Formula	Space group	Case	Theory	Remark	Result
BaNiSe2	#166	As_Se center, 1/16 substitution	DFT (PBEsol)	-	energy of substitution 1.0 eV
Ti2InN MAX phase	-	O_N center, 1/8 substitution	DFT (PBE)	doubtful: it includes the strain energy of another functional's geometry	energy of substitution -0.7 eV
ordered Sc0.8In0.2N	#12	(100) face, 9.2 Å slab	DFT (PBE)	doubtful: it includes the strain energy of another functional's geometry	specific surface energy 3.3 J/m2
Ga2AlP2Sb	#44	Ge_Ga center (next to 2 P and 2 Sb), doped at 1 in 10, biaxially strained by -2.25% in the (001) plane (tetragonal {001})	DFT-LDA	doubtful: it includes the strain energy of another functional's geometry	energy of substitution 1.4 eV